Calculated properties

r2SCAN meta-GGA predicts that the (001) surface of orthorhombic Ta₆Mo₅Co intermetallic (#71) (film thickness 20.2 Å) has a surface energy σ of 3.03 J/m2.

MACE-MPA-0 (machine-learned potential) predicts that the (100) surface of monoclinic Mn₃Pd₇ intermetallic (#12) (film thickness 20.3 Å) (remark: not the ground state) has a surface energy σ of 1.48 J/m2.

PET-MAD-S 1.6 (machine-learned potential) predicts that the (001) surface of orthorhombic scandium copper silicide ScCu₂Si (#63) (film thickness 9.5 Å) has a surface energy σ of 1.91 J/m2.

DFT (PBEsol) gives the (010) surface of orthorhombic SrMg₅In₂ intermetallic (#71) (film thickness 8.7 Å) a surface energy σ of 0.68 J/m2.

PET-OMAD-S+D3(BJ) (machine-learned potential) gives the (110) surface of tetragonal zinc carbodiimide (#122) (film thickness 15.5 Å) a surface energy σ of 0.50 J/m2.

HSE06 hybrid DFT predicts that the (101̄0) surface of hexagonal Au₂Cu₃In intermetallic (#189) (film thickness 12.7 Å) (remark: doubtful: it includes the strain energy of another functional's geometry) has a surface energy σ of 1.11 J/m2.

PET-OMat-S (machine-learned potential) predicts that the (101̄0) surface of hexagonal calcium nickel indium germanide Ca₃NiIn₃Ge₂ (#189) (film thickness 12.6 Å) has a surface energy σ of 0.77 J/m2.

SevenNet-0 (machine-learned potential) gives the (112̄0) surface of hexagonal C₂InSiTi₄ (#187) (film thickness 4.6 Å) a surface energy σ of 1.95 J/m2.